Calculated properties

Q: What does r2SCAN+rVV10 give for the band of the antisymmetric C-H stretch of CH2 bonded to C and S (mixed with the antisymmetric C-H stretch of CH3 bonded to C; one mode per cell) at the reacting site after the step EtSH → SEt* + H* (EtSH dissociates at a bond to H) on clean (0001) surface of ruthenium (A_cell = 1.0 nm²) (remark: not checked against measurements; the product may have lower forms)?
A: The IR band intensity per simulation cell (electric field along the surface normal) is 0.1 km/mol.

Task: estimate the DFT-HSE06 result for free-standing 2H-MoSe2 monolayer with an Fe interstitial inside the layer (remark: the same atoms are lower as another defect; a hybrid suits the metal reservoir poorly; not checked against measurements).
Answer: ΔHf(q = 0) vs bcc Fe 3.52 eV

Task: estimate the r2SCAN-D4//PBE0-D3(BJ) result for the gas-phase reaction BHMe2 → BHMe + Me (remark: not checked against measurements).
Answer: bond dissociation enthalpy (BDE) at 298 K 407.4 kJ mol⁻¹

Q: What does r2SCAN+rVV10 give for a Hf atom (in Cl2HHfO2; bonded to 2 O and 2 Cl, and to 2 O of the surface) of the adsorbed product of the step O-HfCl3* + H2O2 → O-HfCl2(OOH)* + HCl (earlier: HfCl4 binds at O-H and loses Cl as HCl) on SiO2(101) (α-cristobalite, single SiOH: 4.9 nm⁻²) (surface coverage 0.61 nm⁻²) (remark: the product may have lower forms)?
A: The height h above the top non-H atom of the adsorbate-free slab is 1.2 Å.

Task: estimate the one-shot HSE06 on r2SCAN+rVV10 orbitals and geometries result for an unsupported (001) thin film of β-phase (C2/m) Ga2O3 with a thickness of 6 cation layers (indexed on a 12.2 × 3.0 × 5.8 Å cell, 2×1 cell, with 2 × (O replaced by 2 F) on each face per 37 Å² cell) (remark: not checked against measurements; the k-mesh can miss a band edge).
Answer: E_vac − E_VBM averaged over both surfaces 11.16 eV, depth of the conduction band minimum below the vacuum level, averaged over both faces 6.71 eV and calculated electronic band gap (counting any surface states) 4.45 eV

Q: What does ωB97M-V//PBE0-D3(BJ) give for the gas-phase reaction Pb(OEt)4 → PbH(OEt)3 + MeCHO (remark: not checked against measurements)?
A: The ΔH^‡(298 K), single step is 180.3 kJ mol⁻¹, the one-step free-energy barrier, ΔG‡, at T = 298 K and p = 1 bar is 184 kJ mol⁻¹, the one-step free-energy barrier, ΔG‡, at T = 500 K and p = 1 bar is 185 kJ mol⁻¹ and the one-step free-energy barrier, ΔG‡, at T = 700 K and p = 1 bar is 186 kJ mol⁻¹.

Q: What does CCSD(T)//ωB97X-D3(BJ) give for the gas-phase dissociation SiF2(NEt2) → SiF2 + NEt2 (remark: not checked against measurements)?
A: The BDE(0 K) is 2.03 eV.

Task: estimate the scalar-relativistic CCSD(T) result for an isolated Li⁰–Si⁰ atom pair (lowest-energy state found, with respect to the isolated atoms) (remark: not checked against measurements).
Answer: interatomic potential at 0.6 Å 90.75 eV, interatomic potential at 0.7 Å 54.95 eV, interatomic potential at 0.8 Å 34.92 eV, interatomic potential at 0.9 Å 23.31 eV, interatomic potential at 1 Å 16.24 eV and interatomic potential at 1.1 Å 11.65 eV

Q: What does r2SCAN+rVV10 give for TiO2 in the rutile structure with Sn occupying 1 of the Ti sites in 8 formula units ((101) epilayer on RuO2 with no strain relaxation, P-1 structure, axes of the rutile prototype) (remark: this method missed its lab check; functionals disagree on whether it's polar; for one orientation of the dopants; r2SCAN+rVV10 missed a lab check of how strain shifts anatase's soft mode; undoped rutile TiO2 comes out much too soft)?
A: The soft-mode frequency (E ∥ a) is 30 cm^-1, the soft-mode wavenumber along b is 30 cm^-1, the c-axis soft-mode frequency is 30 cm^-1, the soft-mode fraction of the ionic dielectric tensor component ε_ion,aa is 0.83, the proportion of the ionic dielectric response along b arising from the soft phonon is 0.72 and the c-axis soft-mode contribution normalized to the c-axis ionic dielectric constant is 0.31.

Task: estimate the DFT-r2SCAN result for the point defect Al_i in Al3Nb (I4/mmm) (D0_22 structure) (remark: a host atom left its site as it relaxed).
Answer: relaxation volume V_rel calculated with a supercell of 256 lattice sites 19.2 Å³ and separation between the defect atom and its nearest Al neighbour 2.31 Å

Q: What does ωB97X-D3(BJ) give for gaseous Mo(MeCp)2⁺ (quartet, cation of: bis(methylcyclopentadienyl)molybdenum)?
A: The minimum Mo–C distance between central atom and ligand is 2.313 Å, the longest centre–ligand distance r_max(Mo–C) is 2.329 Å and the MeCp-Mo-MeCp angle is 174 degrees.

Task: estimate the LAK on r2SCAN geometries result for an In atom (bonded to 5 O; 3.20 Å from the defect) at interstitial H (charge -1; as a hydroxyl; nearest metals In at 2.9 Å, In at 2.9 Å, In at 2.9 Å, In at 3.0 Å and In at 3.0 Å) in glassy In2O3 (remark: such values missed their lab check, which had only other elements; a learned potential made the glass; it may ionize in a larger cell; metals trap two of the electrons, and in HSE06 such forms are almost never as stable as charge +1; includes a lasting rearrangement of the glass).
Answer: ¹¹⁵In quadrupolar coupling constant C_Q -137 MHz

Task: estimate the harmonic transition-state theory on RPBE//rev-vdW-DF2 result for the reaction SiCl* → Cl* + Si* on Sc/Si-terminated ScSi(010) (axes c < a < b) (remark: the program warned about an electronic state).
Answer: log10 of the backward rate constant in site⁻¹ s⁻¹ at 300 °C and unit coverages 1.2

Q: What does LAK on r2SCAN geometries give for an O atom (bonded to 2 Ga and 1 Zn; 2.48 Å from the defect) at an O vacancy holding one H (charge -1; as H on metal; the missing O was bonded to 1 In and 2 Ga; nearest metals Ga at 1.8 Å, Ga at 1.8 Å, In at 2.1 Å, Ga at 3.6 Å and Ga at 3.6 Å) in amorphous InGaZnO_x (In/Ga/Zn molar ratio 2/3/1) (remark: such values missed their lab check; a learned potential made the glass; it may ionize in a larger cell; metals trap two of the electrons, and in HSE06 such forms are almost never as stable as charge +1; the sign means little, as η is near 1)?
A: The ¹⁷O quadrupolar coupling constant C_Q is 4.73 MHz.

Q: What does r2SCAN-D4//ωB97X-D3(BJ) give for the gas-phase reaction Ti(N(CH3)2)4 + cyclo[NHSiH2NHSiH2] → Ti(cyclo[NSiH2NHSiH2])(N(CH3)2)3 + HN(CH3)2 (second reactant: a molecular model of a silazane ring of two Si; surface modeled: silicon nitride) (remark: not checked against measurements; a structure keeps a stray imaginary mode)?
A: The molar reaction enthalpy ΔrH at T = 298 K is -24.3 kJ mol⁻¹.

Task: estimate the PBEsol at r2SCAN's lattice result for the point defect C_i in 4H-SiC (4H polytype, charge -2, C1 symmetry, local vibrational mode: the 2nd highest of 2).
Answer: ν_harm 1008 cm^-1

Task: estimate the DFT-r2SCAN result for a free-standing 0.21 nm thick (100) film of TiN (Fm-3m) (1 atomic layer, 300 K, current along [011]) (remark: not checked against measurements; magnetic here, unlike the bulk, perhaps spuriously; another spin state competes).
Answer: ballistic conductance per unit width at E − EF = -0.2 eV 1.79 G₀/nm, ballistic conductance per unit width at E − EF = -0.1 eV 1.56 G₀/nm, ballistic conductance per unit width at E − EF = +0.1 eV 0.880 G₀/nm and ballistic conductance per unit width at E − EF = +0.2 eV 0.923 G₀/nm

Task: estimate the r2SCAN+rVV10//rev-vdW-DF2 result for SiCl3_ads → SiCl2_ads + Cl_ads on silicon-terminated Mo5Si3(110) (remark: not checked against measurements).
Answer: reaction energy with each species adsorbed separately -0.86 eV

Q: What does RPBE//rev-vdW-DF2 give for CNH2* dissociation to CNH* + H* on the CoAl(110) surface exposing both Al and Co (remark: not checked against measurements)?
A: The reaction energy with each species adsorbed separately is 0.15 eV.

Q: What does r2SCAN+rVV10 give for vacancy-compensated Ca-doped Pca2₁ ZrO2, Ca on 3.12% of cation sites and vacancies on 1.56% of O sites (σ = 0, Zr31CaO63 SQS (one configuration), monodomain, direction 1 = longest axis, direction 3 = +P defined from the fluorite structure) (remark: not checked against measurements)?
A: The piezoelectric coefficient d33 is -2.3 pm/V, the piezoelectric coefficient d31 is -1.5 pm/V, the piezoelectric coefficient d32 is -3.6 pm/V, the piezoelectric coefficient d15 is -2.5 pm/V, the piezoelectric coefficient d24 is 8.3 pm/V and the d33,f with in-plane substrate clamping, along c is -4.03 pm/V.

Task: estimate the r2SCAN on r2SCAN+rVV10 geometries result for an N atom (in C4H13N2OTi; bonded to 2 C and Ti; one of 2 alike) of the adsorbed product of the step O-Ti(NMe2)3* + H2O → O-Ti(NMe2)2(OH)* + HNMe2 (earlier: Ti(NMe2)4 binds at O-H and loses NMe2 as HNMe2) on hydroxylated anatase TiO2(001), with 4.7 terminal OH per nm² (coverage 0.78 per nm²) (remark: the real surface's full reconstruction is left out; the product may have lower forms).
Answer: ground-state QTAIM charge of N -1.23 e, Bader charge on core-ionised N, counting the hole's positive charge -1.19 e, increase in the adsorbate's Bader electron population with the core hole (an overestimate of the charge transfer) 0.19 and CLS_max − CLS_min for N 1s over like atoms (initial state) 0.23 eV

Task: estimate the r2SCAN molecular dynamics result for one impact of a neutral 50 eV Ar atom on clean m-HfO2(-111) (incident along the normal, aimed at a point 0.1 Å from the middle of the widest gap between the top atoms, on a line that passes 0.30 Å from O 2.0 Å below the top and 1.78 Å from Hf 1.5 Å below the top, slab at 0 K, depths below the host's highest atom, negative above it) (remark: one trajectory, not a mean).
Answer: kinetic energy of the substrate at t = 24.8 fs 7.18 eV, kinetic energy of the substrate at t = 29.8 fs 8.78 eV, kinetic energy of the substrate at t = 72.3 fs 23.01 eV, kinetic energy of the substrate at t = 146.2 fs 16.54 eV, kinetic energy of the substrate at t = 188.6 fs 18.02 eV and kinetic energy of the substrate at t = 272.8 fs 15.72 eV

Q: What does r2SCAN + T-matrix give for the point defect W_B in c-BN (+1 charge state with 2 unpaired e⁻) (remark: not checked against measurements; the defect's scattering is probably a little low; a weak resonance can come from the cell's size; leaves out scattering by the defect's spin or reorientation)?
A: The phonon frequency at the scattering resonance is 3.7 THz.

Task: estimate the DFT (LDA) result for wurtzite AlN with Y on 8.33% of the cation sites, with the dopants filling adjacent basal planes in turn (stress-free, Al44Y4N48 cell).
Answer: static dielectric constant in the c-plane, strain-clamped 8.92 and static dielectric constant along c at fixed strain 10.21

Task: estimate the r2SCAN+rVV10 result for single Ti atom on suspended single-layer 1H-WSe2 with one V_Se in the top face (at its adsorption site for approach from above, sheet supercell of 80 atoms).
Answer: HOMO energy relative to the vacuum level on the atom's side -4.98 eV and lowest unoccupied level relative to vacuum on the atom side -3.53 eV

Q: What does LAK on r2SCAN geometries give for a Ga atom (bonded to 4 O; 3.60 Å from the defect) at interstitial H (charge +1; as a hydroxyl; nearest metals Ga at 2.3 Å, Zn at 2.5 Å, In at 2.6 Å, In at 2.9 Å and Ga at 2.9 Å) in amorphous InGaZnO_x (In/Ga/Zn molar ratio 1/3/6) (remark: such values missed their lab check; a learned potential made the glass)?
A: The C_Q(⁷¹Ga) is 22.2 MHz.

Task: estimate the LAK on r2SCAN geometries result for an O atom (bonded to 1 Ga and 2 Zn; 3.37 Å from the defect) at an O vacancy (charge 0; the missing O was bonded to 1 In and 3 Zn; nearest metals Zn at 1.6 Å, In at 1.6 Å, Zn at 2.3 Å, Zn at 3.0 Å and Zn at 3.1 Å) in underdense amorphous InGaZnO4 of density 4.75 g/cm³ (remark: such values missed their lab check; a learned potential made the glass; includes a lasting rearrangement of the glass).
Answer: ¹⁷O quadrupolar coupling constant C_Q 4.46 MHz

Task: estimate the RPBE//rev-vdW-DF2 result for MoO2F2 adsorbed on Mo(110) precovered with 23.2 B per nm² (1.12 nm² cell) (remark: the same calculation in rev-vdW-DF2 missed its lab check on clean surfaces; it may split as it lands; it binds differently on the clean surface).
Answer: shift in adsorption energy vs. the clean surface (positive if weaker) 2.72 eV

Task: estimate the optB88-vdW//r2SCAN+rVV10 result for bis(ethylbenzene)molybdenum adsorbed on a full inhibitor layer of pyridine (bound by pyridine → C5H4N* + ½ H2; 4.7 per nm²), less one molecule per cell, on bare W(110) (1.48 nm² cell) (remark: not checked against measurements; a structure isn't fully relaxed).
Answer: molecular ΔE_ads (negative for binding) -1.28 eV

Q: What does rev-vdW-DF2//r2SCAN+rVV10 give for the ligand transfer F* + AlCl3 → Cl* + AlFCl2, which hands Cl to a top Zr atom (originally bonded to 5 F and 3 O) on fluorinated monoclinic ZrO2(-111), with 18.0 F per nm² (1.33 nm² cell) (remark: not checked against measurements; the starting site has a lower form; the surface is metastable, as it has a lower form)?
A: The ΔE_ads before reaction (negative if bound) is -1.13 eV, the ΔE_rxn (separated reactants → separated products) is 0.15 eV, the E(adsorbed products) − E(separated reactants) is -0.40 eV and the desorption energy of the volatile product is 0.56 eV.

Q: What does transition-state theory on r2SCAN+rVV10 give for bis(ethylcyclopentadienyl)ruthenium adsorbed on Al2O3 (amorphous, bare surface) (slab cell with a surface area of 1.11 nm²) (remark: includes a rearrangement of the surface; one patch of a glass that a learned potential made)?
A: The Arrhenius parameter Ea of molecular desorption at 250 °C is 1.50 eV, the lg(A/s⁻¹) for desorption of the undissociated molecule, T = 250 °C is 18.4, the log10 of the rate constant for non-dissociative desorption in s⁻¹ at 150 °C is 0.5, the log10 of the rate constant for non-dissociative desorption in s⁻¹ at 250 °C is 4.0, the log10 of the rate constant for non-dissociative desorption in s⁻¹ at 350 °C is 6.3 and the log10 of the rate constant for non-dissociative desorption in s⁻¹ at 450 °C is 7.9.

Task: estimate the LAK on r2SCAN+rVV10 geometries result for 2H-MoSe2 (P63/mmc) with As on 2.08% of the Se sites (6.7×10²⁰ cm⁻³) (bulk layered crystal, periodic array of neutral dopants, at the undoped r2SCAN+rVV10 lattice, no spin-orbit coupling) (remark: the same calculation in HSE06 missed its lab check).
Answer: calculated band-gap change ΔEg for jellium hole doping of the pure host to the same carrier concentration 0.002 eV